6-atom nickel cluster on an unsupported MoS2 monolayer with one out of 16 upper-layer S atoms missing, lowest in energy among the flat-lying isomers / r2SCAN+rVV10 (remark: the flat form isn't level) / r_min(Ni-Ni) within the cluster 2.34 Å / shortest interatomic distance to S in the surface 2.07 Å / Bader charge transfer from the cluster to the support (positive when the cluster loses electrons) 1.13 e / net Hirshfeld spin moment of the cluster 1.1 μB / adhesion energy of the cluster to the support, without cluster relaxation energy (positive = attractive) 11.26 eV
cluster of 6 Ni atoms on the bare GaN(10-10) surface, lowest in energy among the flat-lying isomers / r2SCAN+rVV10 (remark: the flat form isn't level) / r_min(Ni-Ni) within the cluster 2.29 Å / shortest interatomic distance to N in the surface 1.85 Å / Bader charge transfer from the cluster to the support (positive when the cluster loses electrons) 0.76 e / net Hirshfeld spin moment of the cluster 4.1 μB / adhesion energy of the cluster to the support, without cluster relaxation energy (positive = attractive) 11.09 eV
supported Ni_6 cluster on bare θ-TaN(0001), Ta-terminated, lowest in energy among the flat-lying isomers / PBEsol / r_min(Ni-Ni) within the cluster 2.60 Å / shortest interatomic distance to Ta in the surface 2.40 Å / Bader charge transfer from the cluster to the support (positive when the cluster loses electrons) -2.86 e / net Hirshfeld spin moment of the cluster 0.0 μB / adhesion energy of the cluster to the support, without cluster relaxation energy (positive = attractive) 21.36 eV
a 5-atom Ni cluster on bare monoclinic HfO2(-111), lowest flat-lying form / r2SCAN+rVV10 / r_min(Ni-Ni) within the cluster 2.24 Å / shortest interatomic distance to O in the surface 1.87 Å / Bader charge transfer from the cluster to the support (positive when the cluster loses electrons) 0.32 e / net Hirshfeld spin moment of the cluster 3.9 μB / adhesion energy of the cluster to the support, without cluster relaxation energy (positive = attractive) 6.32 eV
Ni_3 cluster adsorbed on Co(0001), lowest in energy among the flat-lying isomers / RPBE / r_min(Ni-Ni) within the cluster 2.44 Å / shortest interatomic distance to Co in the surface 2.37 Å / Bader charge transfer from the cluster to the support (positive when the cluster loses electrons) -0.11 e / net Hirshfeld spin moment of the cluster 2.7 μB / adhesion energy of the cluster to the support, without cluster relaxation energy (positive = attractive) 6.38 eV
3-atom Ni cluster on bare β-Si3N4(0001), most stable 3D or vertical isomer / r2SCAN+rVV10 (remark: the surface is metastable, as it has a lower form) / r_min(Ni-Ni) within the cluster 2.28 Å / shortest interatomic distance to N in the surface 2.04 Å / Bader charge transfer from the cluster to the support (positive when the cluster loses electrons) 0.70 e / net Hirshfeld spin moment of the cluster 2.8 μB / adhesion energy of the cluster to the support, without cluster relaxation energy (positive = attractive) 5.82 eV
a 6-atom Ni cluster on monolayer h-BN, lowest flat-lying form / r2SCAN+rVV10 (remark: the flat form isn't level) / r_min(Ni-Ni) within the cluster 2.20 Å / shortest interatomic distance to N in the surface 2.07 Å / Bader charge transfer from the cluster to the support (positive when the cluster loses electrons) 0.17 e / net Hirshfeld spin moment of the cluster 6.1 μB / adhesion energy of the cluster to the support, without cluster relaxation energy (positive = attractive) 2.13 eV
3-atom Ni cluster on the clean buckled-dimer Ge(100)-p(2×2) surface, lowest-energy isomer located, incl. any surface reaction / r2SCAN+rVV10 (remark: an atom lies within the surface; it reacts with the surface, and a lower structure may well be missing) / r_min(Ni-Ni) within the cluster 2.46 Å / shortest interatomic distance to Ge in the surface 2.25 Å / Bader charge transfer from the cluster to the support (positive when the cluster loses electrons) -0.42 e / net Hirshfeld spin moment of the cluster 0.0 μB / adhesion energy of the cluster to the support, without cluster relaxation energy (positive = attractive) 9.39 eV
a 4-atom Ni cluster on bare NiAl(110), lowest heaped or upright form / r2SCAN+rVV10 / r_min(Ni-Ni) within the cluster 2.26 Å / shortest interatomic distance to Ni in the surface 2.37 Å / Bader charge transfer from the cluster to the support (positive when the cluster loses electrons) -0.99 e / net Hirshfeld spin moment of the cluster 3.3 μB / adhesion energy of the cluster to the support, without cluster relaxation energy (positive = attractive) 7.90 eV
Ni 2-atom cluster supported on TiN(111) with a complete O layer occupying the next layer of N sites, most stable 3D or vertical isomer / r2SCAN+rVV10 (remark: an idealized termination) / r_min(Ni-Ni) within the cluster 2.20 Å / shortest interatomic distance to O in the surface 2.05 Å / Bader charge transfer from the cluster to the support (positive when the cluster loses electrons) 0.76 e / net Hirshfeld spin moment of the cluster 2.9 μB / adhesion energy of the cluster to the support, without cluster relaxation energy (positive = attractive) 2.44 eV
Ni_5/1T-HfS2 (monolayer), lowest in energy among the flat-lying isomers / r2SCAN+rVV10 / r_min(Ni-Ni) within the cluster 2.42 Å / shortest interatomic distance to S in the surface 2.10 Å / Bader charge transfer from the cluster to the support (positive when the cluster loses electrons) 0.82 e / net Hirshfeld spin moment of the cluster 0.3 μB / adhesion energy of the cluster to the support, without cluster relaxation energy (positive = attractive) 12.07 eV
Ni_3/W2N(001), tetragonal β-Mo2N prototype, unterminated, lowest in energy among the flat-lying isomers / PBEsol (remark: the surface is metastable, as it has a lower form) / r_min(Ni-Ni) within the cluster 2.46 Å / shortest interatomic distance to N in the surface 1.80 Å / Bader charge transfer from the cluster to the support (positive when the cluster loses electrons) -0.84 e / net Hirshfeld spin moment of the cluster 0.0 μB / adhesion energy of the cluster to the support, without cluster relaxation energy (positive = attractive) 11.28 eV
4-atom Ni cluster on bare β-Mo2N(001), lowest in energy among the flat-lying isomers / PBEsol / r_min(Ni-Ni) within the cluster 2.42 Å / shortest interatomic distance to N in the surface 1.87 Å / Bader charge transfer from the cluster to the support (positive when the cluster loses electrons) -0.62 e / net Hirshfeld spin moment of the cluster 0.0 μB / adhesion energy of the cluster to the support, without cluster relaxation energy (positive = attractive) 11.23 eV
Ni_6 cluster adsorbed on W(110), lowest in energy among the flat-lying isomers / r2SCAN+rVV10 / r_min(Ni-Ni) within the cluster 2.51 Å / shortest interatomic distance to W in the surface 2.34 Å / Bader charge transfer from the cluster to the support (positive when the cluster loses electrons) -2.00 e / net Hirshfeld spin moment of the cluster 0.0 μB / adhesion energy of the cluster to the support, without cluster relaxation energy (positive = attractive) 19.55 eV
a 2-atom Ni cluster on Si(100)-(2×1), with one H on each dimer atom, lowest form found, including any reaction with the surface / r2SCAN+rVV10 (remark: an atom lies within the surface; it reacts with the surface, and a lower structure may well be missing) / r_min(Ni-Ni) within the cluster 2.42 Å / shortest interatomic distance to Si in the surface 2.27 Å / Bader charge transfer from the cluster to the support (positive when the cluster loses electrons) -0.49 e / net Hirshfeld spin moment of the cluster 0.0 μB / adhesion energy of the cluster to the support, without cluster relaxation energy (positive = attractive) 6.56 eV
a 2-atom Ni cluster on Rh(111), lowest flat-lying form / PBEsol / r_min(Ni-Ni) within the cluster 2.38 Å / shortest interatomic distance to Rh in the surface 2.37 Å / Bader charge transfer from the cluster to the support (positive when the cluster loses electrons) 0.26 e / net Hirshfeld spin moment of the cluster 1.0 μB / adhesion energy of the cluster to the support, without cluster relaxation energy (positive = attractive) 6.22 eV
a 4-atom Ni cluster on bare WC(0001), ending in W, lowest flat-lying form / r2SCAN+rVV10 / r_min(Ni-Ni) within the cluster 2.53 Å / shortest interatomic distance to W in the surface 2.38 Å / Bader charge transfer from the cluster to the support (positive when the cluster loses electrons) -1.45 e / net Hirshfeld spin moment of the cluster 0.0 μB / adhesion energy of the cluster to the support, without cluster relaxation energy (positive = attractive) 13.13 eV
Ni_2 on hydroxylated α-Al2O3(0001) (15.3 bridging OH nm⁻²), lowest in energy among the flat-lying isomers / r2SCAN+rVV10 (remark: may include a change of the surface itself) / r_min(Ni-Ni) within the cluster 2.23 Å / shortest interatomic distance to O in the surface 1.97 Å / Bader charge transfer from the cluster to the support (positive when the cluster loses electrons) 0.01 e / net Hirshfeld spin moment of the cluster 2.1 μB / adhesion energy of the cluster to the support, without cluster relaxation energy (positive = attractive) 1.64 eV
a 5-atom Ni cluster on Ru(0001), with a quarter layer of O in hcp hollows (2×2), lowest heaped or upright form / r2SCAN+rVV10 (remark: the slab's magnetism may be an artefact) / r_min(Ni-Ni) within the cluster 2.26 Å / shortest interatomic distance to O in the surface 1.92 Å / Bader charge transfer from the cluster to the support (positive when the cluster loses electrons) 0.90 e / net Hirshfeld spin moment of the cluster 4.2 μB / adhesion energy of the cluster to the support, without cluster relaxation energy (positive = attractive) 9.46 eV
Ni_3/1T-SnS2 (monolayer), lowest-energy isomer located, incl. any surface reaction / r2SCAN+rVV10 (remark: an atom lies within the surface; it reacts with the surface, and a lower structure may well be missing) / r_min(Ni-Ni) within the cluster 2.36 Å / shortest interatomic distance to S in the surface 2.14 Å / Bader charge transfer from the cluster to the support (positive when the cluster loses electrons) 0.82 e / net Hirshfeld spin moment of the cluster 0.0 μB / adhesion energy of the cluster to the support, without cluster relaxation energy (positive = attractive) 9.46 eV
Ni_4 cluster adsorbed on Cu(111), lowest in energy among the flat-lying isomers / r2SCAN+rVV10 / r_min(Ni-Ni) within the cluster 2.32 Å / shortest interatomic distance to Cu in the surface 2.37 Å / Bader charge transfer from the cluster to the support (positive when the cluster loses electrons) 0.07 e / net Hirshfeld spin moment of the cluster 3.6 μB / adhesion energy of the cluster to the support, without cluster relaxation energy (positive = attractive) 7.79 eV
Ni_6 cluster on 1L-MoSe2, lowest in energy among the flat-lying isomers / r2SCAN+rVV10 (remark: the flat form isn't level) / r_min(Ni-Ni) within the cluster 2.27 Å / shortest interatomic distance to Se in the surface 2.19 Å / Bader charge transfer from the cluster to the support (positive when the cluster loses electrons) 0.87 e / net Hirshfeld spin moment of the cluster 2.0 μB / adhesion energy of the cluster to the support, without cluster relaxation energy (positive = attractive) 6.66 eV